Computed values

Zn2GaAl (C2/m) / DFT (PBEsol) / formation energy per atom: 0.0 eV atom⁻¹
Ti2Li (I4/mmm) / HISS / theoretical band gap: 0.0 eV